Computed values

Ra2LuMoO6 (Immm, no. 71); r2SCAN+U; avg. spin mag. moment per Mo (own + induced): 1 μ_B
Ag2Be2F7 (C2/m, no. 12); r2SCAN; avg. spin mag. moment per Ag (own + induced): 0.50 μ_B
TaV2Co5 (I4/mmm, no. 139); r2SCAN; avg. spin mag. moment per V (own + induced): 0.59 μ_B
BaFe3(CO3)4 (R3, no. 146); r2SCAN+U; avg. spin mag. moment per Fe (own + induced): 4 μ_B
C8H10FeO4 (P-1, no. 2); r2SCAN+rVV10; avg. spin mag. moment per Fe (own + induced): 4 μ_B
Co2Ta9S6 (P-62m, no. 189); r2SCAN (remark: With all its spins parallel, the crystal lies 16 meV per spin above this order in r2SCAN, which is far less than in the model. So its spins don't follow the model, and none of these values can be relied on); avg. spin mag. moment per Co (own + induced): 0.69 μ_B
Gd2W2O7 (I41/a, no. 88); r2SCAN+U; avg. spin mag. moment per Gd (own + induced): 7 μ_B; avg. spin mag. moment per W (own + induced): 2 μ_B
K2Fe(CO3)2 (C2/m, no. 12); r2SCAN+U; avg. spin mag. moment per Fe (own + induced): 4 μ_B
MnCuAl2 (P4/mmm, no. 123); r2SCAN; avg. spin mag. moment per Mn (own + induced): 2.82 μ_B
CsTlCoBr4 (P21/m, no. 11); r2SCAN+U+rVV10; avg. spin mag. moment per Co (own + induced): 3 μ_B
Rb3Cd2MnCl9 (P-3m1); r2SCAN+U+rVV10; avg. spin mag. moment per Mn (own + induced): 5 μ_B
Y2Co3Al (P63/mmc, no. 194); r2SCAN; avg. spin mag. moment per Co (own + induced): 1.31 μ_B
Sr2FeF6 (P21/c, no. 14); r2SCAN+U; avg. spin mag. moment per Fe (own + induced): 4 μ_B
CrOBr2 (Immm, no. 71); r2SCAN; avg. spin mag. moment per Cr (own + induced): 2 μ_B
EuIn2P2 (P63/mmc, no. 194); r2SCAN+U; avg. spin mag. moment per Eu (own + induced): 6.98 μ_B
EuTa2O6 (P4/mmm, no. 123); r2SCAN+U; avg. spin mag. moment per Eu (own + induced): 6.99 μ_B
Tl2ReBr2Cl4 (I4/mmm, no. 139); r2SCAN+rVV10; avg. spin mag. moment per Re (own + induced): 3 μ_B
ferric fluoride (P6/mmm, no. 191); r2SCAN+U; avg. spin mag. moment per Fe (own + induced): 5 μ_B
Na2NbF6 (P42/mnm); r2SCAN; avg. spin mag. moment per Nb (own + induced): 1 μ_B
CH3CoNa3O7P2 (P21/m); r2SCAN+rVV10; avg. spin mag. moment per Co (own + induced): 3 μ_B
La2ZnRuO6 (R-3); r2SCAN; avg. spin mag. moment per Ru (own + induced): 2 μ_B
γ-iron(III) oxyhydroxide (Cmc21, no. 36); r2SCAN+U+rVV10; avg. spin mag. moment per Fe (own + induced): 5 μ_B
SrGaIrO5 (C2/c); r2SCAN (remark: With all its spins parallel, the crystal lies 26 meV per spin above this order in r2SCAN, which is far less than in the model. So its spins don't follow the model, and none of these values can be relied on); avg. spin mag. moment per Ir (own + induced): 1.55 μ_B
CrNi5 (P-62m, no. 189); r2SCAN; avg. spin mag. moment per Cr (own + induced): 5.52 μ_B
CoBr2·6H2O (C2/m, no. 12); r2SCAN+U+rVV10; avg. spin mag. moment per Co (own + induced): 3 μ_B
Y2ScGa (P4/mmm, no. 123); r2SCAN; avg. spin mag. moment per Sc (own + induced): 2.12 μ_B
SrAgCrSe3 (P21/m, no. 11); r2SCAN; avg. spin mag. moment per Cr (own + induced): 3 μ_B
Sc2MnSi3 (P63/mmc, no. 194); r2SCAN; avg. spin mag. moment per Mn (own + induced): 3.3 μ_B
InCrF3 (C2/m, no. 12); r2SCAN+U+rVV10; avg. spin mag. moment per Cr (own + induced): 4 μ_B
Na4CrIr3S8 (R-3m, no. 166); r2SCAN; avg. spin mag. moment per Cr (own + induced): 3 μ_B
SrY2IrO6 (P21/c, no. 14); r2SCAN; avg. spin mag. moment per Ir (own + induced): 1 μ_B
TaCo2Rh (P4/mmm, no. 123); r2SCAN; avg. spin mag. moment per Co (own + induced): 0.90 μ_B